{"compound": "antiparallel bilayer of Bi2SeTe2 in AbCaB BaCbA stacking", "system": "sites lettered from the bottom, anions in capitals", "method": "r2SCAN+rVV10", "remark": "not checked against measurements", "energy relative to AbCaB CbAcB stacking [meV per unit cell]": 117.52, "interlayer spacing between the facing atomic planes [Å]": 4.035}